[r2SCAN] HfTa2Sb [#63]: V/N = 19.9 Å³ per atom
[r2SCAN+rVV10 shifted to the HSE06 gap] AuIn5Te8 [#5]: refractive index n for 589 nm light polarised at 31° to the c axis = 3.48, principal refractive index at 589 nm (31° from a) = 3.61, n (E ∥ b, λ = 589 nm) = 3.86
[r2SCAN] LaRhCuAl5 [#44]: L* = 81, color coordinate a* = -2, b* value = 2, CIELAB chroma = 3
[r2SCAN] Ba6NiCu [P-31c]: volume scaling exponent of the magnetic moment = 0.47, incompressibility K = 11.8 GPa
[r2SCAN] LaPt2Al [P63/mmc]: main component V_zz of the EFG tensor at La = -11.1 ×10²¹ V/m², electric field gradient asymmetry η at the lanthanum nucleus = 0.00, modulus of the lanthanum nuclear quadrupole coupling e²Qq/h = 55.1 MHz, highest ν_NQR(La) = 11.8 MHz, main component V_zz of the EFG tensor at Al = 3.09 ×10²¹ V/m², electric field gradient asymmetry η at the aluminum nucleus = 0.00
[r2SCAN+rVV10] Ni3FeSe8 [#12]: Ni 3d PDOS per atom integrated over occupied states = 8.6, occupied Ni 3d band centre relative to E_F = -2.84 eV, Fe 3d PDOS per atom integrated over occupied states = 6.6, occupied Fe 3d band centre relative to E_F = -2.68 eV, Se 4p PDOS per atom integrated over occupied states = 4.3, occupied Se 4p band centre relative to E_F = -3.69 eV
[r2SCAN] Rb4Cd2PbSn [#38]: E_f = -0.27 eV atom⁻¹
[r2SCAN+rVV10] TiGeTe3 [#62]: plasma energy ħω_p = 0.31 eV, root-mean-square Fermi velocity = 1.57 ×10⁵ m/s, ρλ = 931 ×10⁻¹⁶ Ω m², lowest Drude plasma frequency = 0.17 eV, largest intraband plasma frequency = 0.46 eV, resistivity–mean free path product along the best axis = 495 ×10⁻¹⁶ Ω m²
[r2SCAN] Ca4GeP [#123] (remark: metallic, and in good metals electrons carry most of the heat): carrier thermal conductivity at 300 K according to the Wiedemann–Franz law = 13 W/(m K), Pugh ratio (K/G) = 1.56, longitudinal speed of sound = 5.58 km/s, transverse wave speed c_T = 3.28 km/s, average speed of sound = 3.63 km/s, Debye temperature T_D = 354 K, κ_L,min = 0.72 W/(m K)
[r2SCAN] Rh7Al3 [#12]: volume-normalized absorption cross section of a small nanosphere in water (400–700 nm) = 12 μm²/μm³, volume-normalized absorption cross section of a small nanosphere in water (700–1350 nm) = 3.3 μm²/μm³
[r2SCAN] Ce2Fe2O3S2 [#139]: main component V_zz of the EFG tensor at Fe = -5.14 ×10²¹ V/m², electric field gradient asymmetry η at the iron nucleus = 0.37, main component V_zz of the EFG tensor at S = -3.63 ×10²¹ V/m², electric field gradient asymmetry η at the sulfur nucleus = 0.08, modulus of the sulfur nuclear quadrupole coupling e²Qq/h = 6.09 MHz, highest ν_NQR(S) = 3.05 MHz
[r2SCAN] GdYO2 [#166]: ρ × λ (worst axis) = 579 ×10⁻¹⁶ Ω m²
[r2SCAN] TmMn6Ge6 [#191]: E_f = -0.30 eV atom⁻¹
[r2SCAN] ordered Mg2.5Zn0.5Ga [#194]: ρ × λ (worst axis) = 28.7 ×10⁻¹⁶ Ω m²
[r2SCAN] Pt2Zn [#10]: volume-normalized absorption cross section of a small nanosphere in water (400–700 nm) = 17 μm²/μm³, volume-normalized absorption cross section of a small nanosphere in water (700–1350 nm) = 4.2 μm²/μm³
[r2SCAN] CaLa2Mg [P4/mmm]: real part of the dielectric function at 633 nm = -9.7, ε_2 at 633 nm = 15